Computed values

Calculations on SnGeTe₂ (010) in Pm, no. 6 (outermost layer a half-occupied layer of SnTe, subsurface GeTe) with r2SCAN+rVV10 yield a mean tensile surface stress (τ11 + τ22)/2 of 0.1 N/m.
With r2SCAN, we obtain for the (311) surface of rock-salt VN in Fm-3m (ending in half a plane of N over V) a mean tensile surface stress (τ11 + τ22)/2 of 1.4 N/m.
With r2SCAN+rVV10, we obtain for Ge₅AsTe₄ (103) in I4/mmm, no. 139 (outermost layer a half-occupied layer of Ge, subsurface Te and Ge) a mean tensile surface stress (τ11 + τ22)/2 of 1.1 N/m.
Calculations on AgCu₃O₂ (022̄1) in R3̄m, no. 166 (outermost layer O, subsurface AgCu₃) with r2SCAN yield a mean tensile surface stress (τ11 + τ22)/2 of 1.9 N/m.
With r2SCAN, we obtain for the (100) surface of MgIrPdSn in F-43m (ending in half a plane of MgSn over IrPd) a mean tensile surface stress (τ11 + τ22)/2 of 2.4 N/m.
With r2SCAN, we obtain for YCuAgIn (110) in F4̄3m, no. 216 (outermost layer YCuAgIn, subsurface YCuAgIn) a mean tensile surface stress (τ11 + τ22)/2 of 1.7 N/m.
With r2SCAN, we obtain for the (110) surface of Ca3Al2As4 in C2/c (ending in As over Al) a mean tensile surface stress (τ11 + τ22)/2 of 0.8 N/m.
Calculations on CsYbS₂ (101̄4) in R3̄m, no. 166 (outermost layer S, subsurface CsYb) with r2SCAN+rVV10 yield a mean tensile surface stress (τ11 + τ22)/2 of 0.6 N/m.
With r2SCAN, we obtain for the (111) surface of LaMg3 in Fm-3m (ending in half a plane of Mg over Mg and La) a mean tensile surface stress (τ11 + τ22)/2 of 0.2 N/m.
Calculations on GeSb₂Te₄ (010) in Pbam, no. 55 (outermost layer Te, subsurface Sb) with r2SCAN+rVV10 yield a mean tensile surface stress (τ11 + τ22)/2 of 0.1 N/m.
With r2SCAN, we obtain for PrCoSb₂ (100) in P4/nmm, no. 129 (outermost layer PrCoSb₂, subsurface PrCoSb₂) a mean tensile surface stress (τ11 + τ22)/2 of 0.5 N/m.
With r2SCAN+rVV10, we obtain for KCdGeAs₂ (010) in P1̄, no. 2 (outermost layer Cd, subsurface 2 As) a mean tensile surface stress (τ11 + τ22)/2 of 0.0 N/m.